Calculated properties

[r²SCAN+rVV10] InAs(110) surface without adsorbates, reaction SiH3(NiPr2) → SiH3* + NiPr2* (dissociative adsorption), A = 1.57 nm² per surface cell: bond distance of the new Si-As bond in the product state = 2.34 angstrom, bond distance of the new N-In bond in the product state = 2.08 angstrom
[HSE] O interstitial in amorphous InGaZnO4, at a site where it rests at charge 0 as a peroxide ion, with O bonded to Ga at 2.00 Å, Zn at 2.28 Å, and O bonded to Ga at 1.93 Å, Zn at 2.14 Å, In at 2.43 Å, Fermi level at the conduction band minimum, against ½O2 (remark: a learned potential made the glass; not checked against measurements, and a related check on crystals missed; one site in one model): charged-state formation energy (q = -2) = -1.23 eV
[ωB97M-V/SMD//B3LYP-D4 with no outer waters] aqueous ligand substitution [Sb(C2H4NO2)(OH)2(H2O)] + C2H5NO2 → [Sb(C2H4NO2)2(OH)(H2O)] + H2O, ligand, in any protonation state: glycinate (remark: not checked against measurements, and ωB97M-V/SMD's mean absolute error on binding constants is 9.3 log units): log10 equilibrium constant (25 °C) = -1.1, Δ_rG° at 25 °C = 6.5 kJ mol⁻¹
[binary-encounter-Bethe (BEB) theory on Hartree-Fock orbitals with an ωB97M-V threshold] gaseous PdF4, name: palladium tetrafluoride (remark: not checked against measurements; its ionization threshold is unsure): σ_ion (total, electron impact, 15 eV) = 0.0227 Å²
[PBE0-D3(BJ) on r²SCAN+rVV10 geometries] amorphous SiOₓ with x = 1.75 (modelled as Si40O70), reaction Si-Si + H2 → Si-H + H-Si of one molecule with one Si-Si bond, at the bond with the lowest transition state found (remark: barely checked against measurements; the glass is a bond-switching model; probably about 0.2 eV too low, to judge by coupled cluster on molecules): activation energy relative to the molecule's lowest-energy state next to the bond = 2.42 eV
[DD-r²SCAN] zinc-blende SiC, Pt dopant on a Si site, net spin moment: 0 μB for charge +2, 1 μB for charge +1 (remark: the same atoms are lower as another defect; the carrier changes its orbital on the way; such barriers missed their lab check, and real ones can be far lower): electron capture barrier from Marcus theory (initial charge state +2) = 1.96 eV, classical hole capture barrier at charge +1 from the configuration coordinate diagram = 0.31 eV, Marcus barrier for valence-band hole capture by the +1 charge state = 0.26 eV
[ωB97M-V/C-PCM//B3LYP-D4 with no outer waters] aqueous complexation of [Ru(C2H7NO)(H2O)4]²⁺ by C2H7NO yielding [Ru(C2H7NO)2(H2O)2]²⁺ + 2 H2O, ligand, in any protonation state: ethanolamine (remark: the same calculation in ωB97M-V/SMD missed its lab check): decadic logarithm of the complexation constant at 25 °C = 13.3
[ωB97M-V/SMD//B3LYP-D4] the second transition state in the aqueous cleavage of the Ge-Ge bond of Ge(GeH3)(OH)2-GeH3 (a cluster model of germanium) by OH⁻, 2 further explicit waters, etchant at 1 mol/L, associative path; at this point: Ge-Ge breaks: Wiberg bond index of the Ge–Ge bond to the leaving group = 0.17, intrinsic atomic orbital (IAO) charge on the Ge center = 1.29 e, IAO partial charge of the leaving germanium atom = -0.38 e
[PBEsol on HSE06 geometries] β-Ga2O3 (C2/m), Zn dopant on a Ga site adjacent to a Zr dopant on a Ga site, charge +1, spin 1/2, on the Ga site with 4 O at a mean 1.84 Å and the Ga site with 6 O at a mean 2.00 Å, about C1 symmetry, nucleus: Ga with 4 O at 1.83 to 1.88 Å, 3.25 Å from the atom with the most spin: ⁶⁹Ga quadrupolar coupling constant C_Q = 19.8 MHz, spin density integrated over the atom's Voronoi cell = -0.001 electrons
[r²SCAN] zinc-blende InP (F-43m), Be dopant on an In site adjacent to a Mg dopant on an In site, charge 0, Cs symmetry, local vibrational mode: the 10th highest of 11 found about its light atoms, in a phonon gap (remark: its lab check passed, but had no case like this; the defect has a further local mode, which wasn't calculated; further local modes may be missing): vibrational frequency in the harmonic approximation = 199 cm^-1, harmonic frequency with ²⁶Mg replacing ²⁴Mg at the defect's Mg site = 197 cm^-1
[HSE06 ΔSCF on r²SCAN geometries] In-Ga-Zn oxide (amorphous, 1:3:2 metal atomic ratio), metal atom (of those within 4 Å) whose 1s level changes most at an O vacancy (charge +2) (remark: not checked against measurements; a learned potential made the glass; without the cell's charged background, about 0.2 eV higher per unit of positive charge; some sites include a lasting rearrangement of the glass): average Ga 2p binding energy shift for 14 sites occupied by Ga, with respect to the Ga average in the defect-free film = 0.61 eV, Ga 2p CLS (min. of 14 Ga sites, site BE minus average Ga BE in the defect-free film) = 0.17 eV, Ga 2p core-level binding energy shift relative to the Ga average in the defect-free film (maximum over 14 sites where the atom is Ga) = 0.93 eV, average In 3d binding energy shift for 6 sites occupied by In, with respect to the In average in the defect-free film = 0.35 eV, In 3d CLS (min. of 6 In sites, site BE minus average In BE in the defect-free film) = -0.50 eV, In 3d core-level binding energy shift relative to the In average in the defect-free film (maximum over 6 sites where the atom is In) = 0.88 eV
[RPBE at r²SCAN's lattice] wurtzite AlN (P63mc), Ge on Al's site next to interstitial N, charge +1, Cs symmetry, local vibrational mode: the only one, mainly a stretch of N-N: vibrational frequency in the harmonic approximation = 1251 cm^-1
[r²SCAN] Mg diffusion along the Σ3 (112)[1-10] symmetric tilt grain boundary in fcc Al (remark: this method missed its lab check): activation enthalpy of diffusion in the [1-10] direction, including any defect formation enthalpy = 0.94 eV, activation enthalpy of diffusion in the [11-1] direction, including any defect formation enthalpy = 1.27 eV
[HSE] model 2 of an O vacancy with added 2 H near the a-HfO2/a-SiO2 interface, 0.3 Å deep in a-HfO2, measured from interface 1 (remark: one site in one model; a metastable level; includes a wider rearrangement of the stack; its depth differs with its charge; this method missed its lab check): thermodynamic transition level ε(+2/+1) relative to the valence band maximum of amorphous HfO2 = 4.76 eV
[GGA-PBEsol] polar orthorhombic Hf0.5Zr0.5O2 (space group Pca2_1) with 3.12% of the cations replaced by La and 3.12% by P, fully relaxed, one Hf15Zr15LaPO64 special quasirandom structure (SQS), single-domain, x_1 along the long axis and x_3 along P, with P referenced to fluorite (remark: not checked against measurements): piezoelectric constant e33 = -1.24 C/m2, piezoelectric constant e31 = -1.56 C/m2, piezoelectric constant e32 = -1.40 C/m2, piezoelectric constant e15 = -0.14 C/m2, piezoelectric constant e24 = 0.73 C/m2
[r²SCAN-D4//ωB97X-D3(BJ)] the gas-phase protolysis Ir(cod)Cp + HCOOH → Ir(HCOO)(cod) + CpH, cod: 1,5-cyclooctadiene (remark: the same calculation in ωB97M-V missed its lab check on transition metals' reaction enthalpies): heat of reaction ΔH at 298 K = 71.8 kJ mol⁻¹